evGW0 run on triclinic CaGeO₅Sn [P-1, triclinic] finished: calculated energy gap = 5.63 eV
HSE06 hybrid DFT run on AuIn3O6 [C2/m] finished: calculated energy gap = 2.44 eV